Crystal	Symmetry	System	Method	Remark	Result
Mn3Si	Fm-3m	point defect Sn_Mn (next to 8 Mn), 1 in 24	LDA	doubtful	substitution energy 2.44 eV
(001) HfTa5W6 surface	Immm	20.5 Å film	GAM	-	work function 4.73 eV
(100) MnBiS2Br surface	C2/m	6.2 Å film	LDA	not the ground state	largest spin moment on one atom 4.465 μB
BaAuSn3	I4mm	-	HSE	-	density of states within about 0.2 eV of the Fermi level 0.215 states/eV per atom
Ca6AuAg	I4/mmm	(100) surface, 7.8 Å film	HSE	doubtful	density of states within about 0.2 eV of the Fermi level 0.816 states/eV per atom
(101) Ti3FeRh2 surface	P4/mmm	11.2 Å film	OFR2	-	work function 3.54 eV
ReCr2O6	P42/mnm	(100) surface, 9.0 Å film	HSE	-	net magnetic moment 0.67 μB/atom
La5CS4	I4/m	(110) surface, 6.4 Å film	vdW-DF2	-	work function 3.08 eV
VSnS2Se2	P2/m	atomically thin sheet, 1 layer	MS0	-	density of states within about 0.2 eV of the Fermi level 0.295 states/eV per atom; spin polarisation near the Fermi level 58.55 %; largest spin moment on one atom 1.215 μB
A-type Y2O3	P-3m1	point defect N_O (6-fold site), 1 in 18	HISS	doubtful: differences from other cells or methods may come from unequal k-meshes, smearings or other settings	largest spin moment on one atom 0.844 μB
Hf2Zr2Zn2In5	Pm	-	PET-OMat-S (machine-learned potential)	-	elastic Debye temperature 276.1 K
(11-20) BaSn2Te3 surface	P-3m1	9.2 Å film	r²SCAN	-	ionization energy 4.10 eV